Calculated properties

| Crystal | Symmetry | Case | Method | Remark | Result |
|---|---|---|---|---|---|
| BCl* on W(110) | - | - | r2SCAN+rVV10//rev-vdW-DF2 | the same calculation in rev-vdW-DF2 missed its lab check | formation energy relative to BH3(g), HCl(g) and H2(g) -2.80 eV |
| Si(100)-(2×1), with one F on each dimer atom | - | etch step (*O)(*Si)(*SiF)SiF + HF(g) → (*O)(*SiF)SiF2 + *SiH (HF breaking the Si-Si back bond; O inserted in one of its back bonds), 1.18 nm² cell | r2SCAN+rVV10 | this method missed its lab check on barriers | ΔE‡ relative to the adsorbed reactants 1.53 eV; saddle-point energy relative to the separated-reactant asymptote 1.07 eV; backward activation energy E_a,b 2.56 eV |
| bare Mo(110) slab | - | reaction GaCl3 → GaCl2* + Cl* at a full inhibitor layer of aniline (bound by aniline → C6H6N* + ½ H2; 2.6 per nm²), 1.54 nm² cell, gas at 10 Pa | transition-state theory on rev-vdW-DF2//r2SCAN+rVV10 | not checked against measurements; from a constrained structure, not a true saddle; the inhibitors move aside, over an unknown barrier; with estimated vibrations | Arrhenius activation energy of the surface reaction starting from the adsorbed state at 250 °C 0.63 eV; log10 of the rate constant from the adsorbed state in s⁻¹ at 250 °C 7.0; lg(k_rev/s⁻¹), T = 250 °C 10.7; log10(forward TOF / s⁻¹) at 250 °C, without the back reaction 4.2 |
| the gas-phase reaction SnMe2(OMe)2 → SnMe(OMe)2 + Me | - | - | ωB97M-V//PBE0-D3(BJ) | - | BDE_298 286.8 kJ mol⁻¹; G(products) − G(reactants) at 298 K and 1 bar 238 kJ mol⁻¹; G(products) − G(reactants) at 500 K and 1 bar 204 kJ mol⁻¹; G(products) − G(reactants) at 700 K and 1 bar 169 kJ mol⁻¹ |
| 2H-WS2 (P63/mmc) with a substitutional Nb_W density of 3.7×10²⁰ cm⁻³ (2% of the W sublattice) | - | bulk layered crystal, periodic array of neutral dopants, at the undoped r2SCAN+rVV10 lattice, no spin-orbit coupling | LAK on r2SCAN+rVV10 geometries | not checked against measurements | Fermi level position below the VBM in a rigid-band model of the undoped host with the same number of holes 0.277 eV; rigid-band density of states at the Fermi level of the undoped host at the same hole concentration 2.1e+21 per eV per cm³ |
| wurtzite ZnO | - | Al–N defect pair (Al_Zn–N_O), charge 0, Cs symmetry, atom: the defect's N, with 1 Al and 3 Zn as neighbours | DFT (r2SCAN) | - | ω_E (stiffest axis, all other atoms clamped) 711 cm⁻¹; middle principal Einstein frequency of the atom with the rest of the lattice held fixed 568 cm⁻¹; ν̃_E (softest axis, all other atoms fixed) 554 cm⁻¹ |
| 2H-WS2 (P63/mmc) with a substitutional As_S density of 5.7×10²⁰ cm⁻³ (1.56% of the S sublattice) | - | bulk layered crystal, periodic array of neutral dopants, at the undoped r2SCAN+rVV10 lattice, no spin-orbit coupling | r2SCAN on r2SCAN+rVV10 geometries | the same calculation in HSE06 missed its lab check | hole optical effective mass along c from the rigid bands of the pristine host at equal carrier density 0.928 m₀; optical effective mass perpendicular to the c axis of the undoped host in the rigid-band approximation at the same hole concentration 0.704 m₀ |
| C | Fd-3m, cubic | in compression along [110], other stresses relaxed | DFT (r2SCAN) | - | strain energy at 0.8% compressive strain 1.4 meV per atom; strain energy at 2% compressive strain 8.9 meV per atom; strain energy at 4% compressive strain 37.0 meV per atom; strain energy at 6% compressive strain 86.9 meV per atom; strain energy at 8% compressive strain 161.4 meV per atom; strain energy at 10% compressive strain 263.3 meV per atom |
| the gas-phase dissociation MoOCl(NEtMe) → MoCl(NEtMe) + O | - | - | ωB97M-V//ωB97X-D3(BJ) | not checked against measurements; a ground state's spin is unsure | bond dissociation energy (BDE) at 0 K 6.46 eV |
| diamond-cubic Ge | Fd-3m | interstitial Au, charge +1, no free-carrier scattering, 1e20 defects/cm³, 300 K, relaxation-time approximation | HSE06 (partly with r2SCAN force constants) + T-matrix and Boltzmann transport | the same calculation in r2SCAN missed its lab check on dopants that give free carriers; rough, as an atom is too loosely held to be harmonic | frequency below which phonons contribute 50% of κ_L 0.96 THz; phonon mean free path Λ corresponding to a normalized cumulative thermal conductivity of 50% 500 nm |
| loss of NH3 from NbCl5(NH3) to give NbCl5 in the gas phase | - | - | B2GP-PLYP-D3(BJ)//ωB97X-D3(BJ) | not checked against measurements | bond dissociation energy (BDE) at 0 K 1.10 eV |
| CH2CHCHC adsorbed on Si-terminated C49-TiSi2(021) (axes a < c < b) | - | - | r2SCAN+rVV10//rev-vdW-DF2 | the same calculation in rev-vdW-DF2 missed its lab check | formation energy w.r.t. CH4(g) + H2(g) 4.29 eV |